DFT results

According to DFT (LDA), the (10-10) NiAs-type NiPo surface (3.6 Å film) has a work function of 4.1 eV. According to hybrid DFT (HSE06), the (001) face of CrPdAs (chromium palladium arsenide) (Pnma, orthorhombic) (7.5 Å film) has a work function of 4.6 eV. According to hybrid DFT (HSE06), the (10-10) face of TiCoGe (titanium cobalt germanide) (P63mc, hexagonal) (10.3 Å film) has a work function of 4.7 eV. According to DFT-PBEsol, the (001) intermetallic RhPt8Pd2 surface (C2/m, monoclinic) (11.9 Å film) has a work function of 5.2 eV. At the DFT-PBEsol level, the (100) intermetallic Au4Cu surface (I4/m, tetragonal) (6.4 Å film) shows a work function of 5.0 eV. According to hybrid DFT (HSE06), the (101) intermetallic PdAgSn4 surface (P4/mmm, tetragonal) (11.4 Å film) has a work function of 4.2 eV. According to hybrid DFT (HSE06), the (110) face of IrGe2 (iridium germanide) (Fm-3m, cubic) (12.5 Å film) has a work function of 4.7 eV. According to HISS, the (100) intermetallic ZrIn2Al surface (I4/mmm, tetragonal) (8.2 Å film) has a work function of 4.2 eV. At the DFT-PBEsol level, a slab model of the (010) surface of intermetallic Y2PtGa2 (about 8 Å thick (on the ordered crystal's own axes), with Pb for the outermost Ga) shows a work function of 3.8 eV. According to HISS, a (10-10) film of Mo2GaC (about 8 Å thick, with In for the outermost Ga) has a work function of 4.3 eV. According to DFT (r2SCAN), the (11-20) face of ScSe (scandium selenide) (P63/mmc, hexagonal) (3.7 Å film) has a work function of 3.7 eV. According to hybrid DFT (HSE06), the (110) intermetallic Sc2PdAg surface (Fm-3m, cubic) (9.4 Å film) has a work function of 3.4 eV. At the HSE12s level, a slab model of the (100) surface of intermetallic Ti2In5 (about 10 Å thick, with Ga for the outermost In) (remark: doubtful) shows a work function of 3.8 eV. At the DFT-PBEsol level, the (010) PtGeTe surface (Pca21, orthorhombic) (12.6 Å film) (remark: doubtful) shows a work function of 4.9 eV. According to r2SCAN+SOC, the (110) intermetallic Ir4CuAl5 surface (P4/mmm, tetragonal) (8.4 Å film) has a work function of 5.0 eV. At the r2SCAN+SOC level, the (100) ordered LaP0.8Sb0.2 surface (C2/m, monoclinic) (6.2 Å film) shows a work function of 2.9 eV.